At the r2SCAN+rVV10 shifted to the HSE06 gap level, CeSe2Br2 [C2/m] shows a real part of the refractive index for E ∥ b at 589 nm of 2.69, a RI (589 nm, ⊥ bc plane) of 2.84 and a refractive index at 589 nm for light polarized along c of 2.84.

According to r2SCAN shifted to the HSE06 gap, KZrVO$_{5}$ [C2/c, no. 15] has an index of refraction at 589 nm along a principal axis tilted 13° from a of 1.97, a real part of the refractive index for E ∥ b at 589 nm of 2.02 and a n(589 nm) at 11° from c of 2.07.

At the r2SCAN+U shifted to the HSE06 gap level, MgTiW(PO$_{4}$)$_{3}$ [Cc, no. 9] shows a RI at 589 nm (close to the ab-plane normal) of 1.78, a real part of the refractive index for E ∥ b at 589 nm of 1.80 and an index of refraction at 589 nm along a principal axis tilted 9° from a of 1.88.

At the r2SCAN shifted to the HSE06 gap level, Pb2OsO5(OH) [Cm] shows a refractive index at 589 nm for light polarized almost perpendicular to the bc plane of 1.51, a real part of the refractive index for E ∥ b at 589 nm of 2.29 and a n(589 nm) at 6° from c of 2.44.

At the r2SCAN+rVV10 shifted to the HSE06 gap level, K$_{7}$TaAs$_{4}$ [Pmn2$_{1}$, no. 31] shows a n$_{a}$(589 nm) of 3.50, a real part of the refractive index for E ∥ b at 589 nm of 3.40 and a refractive index at 589 nm for light polarized along c of 3.41.

According to r2SCAN+rVV10 shifted to the HSE06 gap, RbLiSiAs2 [C2/m] has a RI (589 nm, ⊥ bc plane) of 2.79, a real part of the refractive index for E ∥ b at 589 nm of 2.92 and a refractive index at 589 nm for light polarized along c of 3.17.

At the r2SCAN+rVV10 shifted to the HSE06 gap level, C14H32Cl8Fe2N4O6 [P-1] shows a refractive index at 589 nm for light polarized almost perpendicular to the bc plane of 1.70, a n(589 nm) at 13° from c of 1.72 and a real part of the refractive index at 589 nm with the electric field 24° off the b axis of 1.73.

According to r2SCAN shifted to the HSE06 gap, FrLuO$_{2}$ [P6$_{3}$/mmc, no. 194] has an ordinary-ray index of refraction at a wavelength of 589 nm of 2.06 and a refractive index at 589 nm for light polarized along c of 2.00.

At the r2SCAN+U+rVV10 shifted to the HSE06 gap level, MgNi3F8 [R-3m] shows an ordinary-ray index of refraction at a wavelength of 589 nm of 1.55 and a refractive index at 589 nm for light polarized along c of 1.48.

According to r2SCAN+rVV10 shifted to the HSE06 gap, C$_{8}$H$_{5}$NO$_{5}$ [P2$_{1}$/c, no. 14] has a n(589 nm) at 32° from c of 1.56, a real part of the refractive index for E ∥ b at 589 nm of 2.12 and an index of refraction at 589 nm along a principal axis tilted 22° from a of 2.31.

At the r2SCAN+rVV10 shifted to the HSE06 gap level, Na$_{4}$ThS$_{4}$ [C2/m, no. 12] shows a n(589 nm) at 26° from c of 2.04, a real part of the refractive index for E ∥ b at 589 nm of 2.13 and an index of refraction at 589 nm along a principal axis tilted 58° from a of 2.15.

According to r2SCAN+rVV10 shifted to the HSE06 gap, RbCu$_{2}$(CN)$_{3}$·H$_{2}$O [P2$_{1}$/c, no. 14] has a n(589 nm) at 39° from c of 1.72, an index of refraction at 589 nm along a principal axis tilted 35° from a of 1.90 and a real part of the refractive index for E ∥ b at 589 nm of 1.96.

According to r2SCAN shifted to the HSE06 gap with spin–orbit coupling, Y$_{2}$H$_{2}$IBr$_{3}$ [P3m1, no. 156] has an ordinary-ray index of refraction at a wavelength of 589 nm of 2.25 and a refractive index at 589 nm for light polarized along c of 2.17.

At the r2SCAN shifted to the HSE06 gap level, Zn2Sc2O5 [R3m] shows an ordinary-ray index of refraction at a wavelength of 589 nm of 1.99 and a refractive index at 589 nm for light polarized along c of 1.95.

At the r2SCAN+rVV10 shifted to the HSE06 gap level, Ba$_{2}$ZnCl$_{6}$ [P2$_{1}$/c, no. 14] shows an index of refraction at 589 nm along a principal axis tilted 14° from a of 1.80, a real part of the refractive index for E ∥ b at 589 nm of 1.81 and a n(589 nm) at 47° from c of 1.82.

According to r2SCAN+rVV10 shifted to the HSE06 gap, Rb2CaZrSe4 [P2/m] has a n(589 nm) at 40° from c of 2.49, a real part of the refractive index for E ∥ b at 589 nm of 2.76 and an index of refraction at 589 nm along a principal axis tilted 24° from a of 2.81.